At the HSEsol+SOC level, the (10-10) surface of Zr2PdAl3 (P63/mmc) (4.6 Å film) shows a DOS within ~0.2 eV of E_F of 0.679 states/eV per atom.

According to DFT-r2SCAN, tetragonal FePtNi2 (I4/mmm) has a DOS within ~0.2 eV of E_F of 0.823 states/eV per atom, a ⟨v_F⟩ of 2.888 10⁵ m/s, a spin polarisation near the Fermi level of -65.15 % and a maximum spin magnetic moment on a single atom of 3.207 μB.

According to HISS, the (110) surface of tetragonal Y2PdGa (P4/mmm) (12.4 Å film) (remark: doubtful) has a DOS within ~0.2 eV of E_F of 0.466 states/eV per atom.

According to rev-vdW-DF2, the (100) surface of tetragonal MgHfZn (P4/nmm) (8.0 Å film) has a DOS within ~0.2 eV of E_F of 0.686 states/eV per atom.

At the MS-PBEl level, a (010) film of MoPt2Si2Ge (about 9 Å thick (on the ordered crystal's own axes)) shows a DOS within ~0.2 eV of E_F of 0.471 states/eV per atom.

According to HSE12, the (100) surface of tetragonal Sr2Cu2CoO2S2 (I4/mmm) (3.8 Å film) has a DOS within ~0.2 eV of E_F of 0.145 states/eV per atom, a spin polarisation near the Fermi level of -40.75 % and a maximum spin magnetic moment on a single atom of 2.510 μB.

According to HISS, the (010) surface of orthorhombic Sc2ZrCoCu2Al3 (Amm2) (11.3 Å film) has a DOS within ~0.2 eV of E_F of 0.452 states/eV per atom.

According to SCAN+rVV10, the (101) surface of IrCo4 (I4/m) (8.9 Å film) has a DOS within ~0.2 eV of E_F of 0.689 states/eV per atom, a spin polarisation near the Fermi level of -49.11 % and a maximum spin magnetic moment on a single atom of 2.152 μB.

According to HISS, the (11-20) surface of MgB (R-3m) (9.4 Å film) (remark: doubtful) has a DOS within ~0.2 eV of E_F of 0.284 states/eV per atom.

At the DFT-r2SCAN level, the (010) surface of orthorhombic YIrSi (Pnma) (4.2 Å film) shows a DOS within ~0.2 eV of E_F of 0.716 states/eV per atom.

At the HISS level, the (100) surface of tetragonal V4N3 (I4/mmm) (4.0 Å film) shows a DOS within ~0.2 eV of E_F of 0.251 states/eV per atom.

At the HSE12 level, the (001) surface of orthorhombic Zn3In (Cmcm) (8.4 Å film) shows a DOS within ~0.2 eV of E_F of 0.240 states/eV per atom.

According to AM05, the (10-10) surface of hexagonal Mg5Bi (P-62m) (19.2 Å film) has a DOS within ~0.2 eV of E_F of 0.492 states/eV per atom.

At the DFT (LDA) level, the (100) surface of tetragonal Ag8Sb (I4/mmm) (17.4 Å film) shows a DOS within ~0.2 eV of E_F of 0.319 states/eV per atom.

According to DFT-r2SCAN, the (11-20) surface of Ca3InO (P63/mmc) (10.2 Å film) has a DOS within ~0.2 eV of E_F of 0.643 states/eV per atom.

According to DFT-r2SCAN, the (010) surface of monoclinic Zr2CoGa (P2_1/m) (11.3 Å film) has a DOS within ~0.2 eV of E_F of 0.824 states/eV per atom.

At the DFT-r2SCAN level, the (110) surface of monoclinic Ca2Cr3O8 (C2/m) (5.1 Å film) shows a DOS within ~0.2 eV of E_F of 0.352 states/eV per atom, a spin polarisation near the Fermi level of 100 % and a maximum spin magnetic moment on a single atom of 2.839 μB.

At the r²SCAN+SOC level, Au5BiS4 (P-1) shows a DOS within ~0.2 eV of E_F of 0.066 states/eV per atom.

According to optB88-vdW, the (001) surface of orthorhombic SrZn (Pnma) (9.3 Å film) has a DOS within ~0.2 eV of E_F of 0.899 states/eV per atom.

At the r²SCAN+SOC level, the (100) surface of tetragonal SrPdZnGe2 (I-4m2) (6.4 Å film) (remark: doubtful) shows a DOS within ~0.2 eV of E_F of 0.452 states/eV per atom.

According to DFT (LDA), SrCoSi (P4/nmm) has a DOS within ~0.2 eV of E_F of 0.605 states/eV per atom.

At the DFT (LDA) level, the (110) surface of tetragonal Ni3InAl2 (P4/mmm) (8.3 Å film) shows a DOS within ~0.2 eV of E_F of 0.492 states/eV per atom.

At the DFT-PBEsol level, a slab cut parallel to the (001) plane of Ag4SnSe5 (about 8 Å thick, with Zr for the outermost Sn) (remark: doubtful) shows a DOS within ~0.2 eV of E_F of 0.538 states/eV per atom.

According to DFT-r2SCAN, tetragonal CrCo5Al4 (P4/mmm) has a DOS within ~0.2 eV of E_F of 0.387 states/eV per atom, a spin polarisation near the Fermi level of 62.92 % and a maximum spin magnetic moment on a single atom of 1.637 μB.

At the DFT (LDA) level, the (11-20) surface of trigonal PdPtGe (P3m1) (6.1 Å film) shows a DOS within ~0.2 eV of E_F of 0.590 states/eV per atom.

At the r²SCAN+rVV10 level, rhombohedral Pt2NiSi4 (R-3m) shows a DOS within ~0.2 eV of E_F of 0.319 states/eV per atom.

At the DFT-PBEsol level, tetragonal Rh5Zn (P4/mmm) shows a DOS within ~0.2 eV of E_F of 1.221 states/eV per atom, a G_Hill of 131.5 GPa, a Hill-averaged Young's modulus of 336.5 GPa, an elastic modulus C11 of 461.5 GPa, an elastic modulus C12 of 124.9 GPa and an elastic modulus C13 of 194.7 GPa.

According to r²SCAN+SOC, the (110) surface of tetragonal Ti2NbIn (P4/mmm) (4.7 Å film) has a DOS within ~0.2 eV of E_F of 1.365 states/eV per atom.

According to DFT-PBEsol, the (100) surface of tetragonal LaNiRuGe2 (I-4m2) (8.1 Å film) (remark: doubtful: the cells may differ in a second way, such as a distortion that only some of them made, so their differences needn't come from the stated change) has a DOS within ~0.2 eV of E_F of 0.634 states/eV per atom.

At the DFT-HSE06 level, a slab cut parallel to the (110) plane of Hf2Pt3Pd (about 7 Å thick, with Rh for the outermost Pd) shows a DOS within ~0.2 eV of E_F of 0.483 states/eV per atom.

According to r²SCAN+SOC, the (110) surface of tetragonal HfPdCu (I4mm) (7.1 Å film) has a DOS within ~0.2 eV of E_F of 0.629 states/eV per atom.

According to WC, the (110) surface of monoclinic SrNi2In2 (C2/m) (11.4 Å film) has a DOS within ~0.2 eV of E_F of 0.729 states/eV per atom.